[AMSET (on r2SCAN's bands)] Ce1 Li8 O6 (R-3, #148): photodiode electron mobility μn = 0.0 cm² V⁻¹ s⁻¹, μp in the photodiode = 3.4 cm² V⁻¹ s⁻¹
[r2SCAN+U+rVV10] Br6 Mg2 V1 (C2/m, #12) (remark: without scattering by spins): κL along a at 300 K (BTE, r2SCAN+U) = 3.17 W/(m·K), κ_lat,b (300 K, BTE, r²SCAN+U) = 6.97 W/(m·K), κph ∥ c (300 K, BTE, r2SCAN with Hubbard U) = 2.57 W/(m·K), orientation-averaged κph at 300 K with all elements monoisotopic (Boltzmann transport, r2SCAN with a Hubbard U correction) = 4.68 W/(m·K), lattice thermal conductivity along the most conductive direction at 300 K (dispersion-corrected r2SCAN+U) = 7.0 W/(m·K)
[Boltzmann equation in r2SCAN+rVV10] Cs2 S7 Sb4 (C2/c, #15): mean relative phonon linewidth at 300 K (BTE, r2SCAN) = 9.39 %
[r2SCAN+rVV10] Mg4 Mn1 Se1 Te4 (I-4, #82): density = 3.92 g/cm^3, energy relative to competing phases = 21 meV/atom, crystal binding energy relative to isolated atoms = 3.35 eV atom⁻¹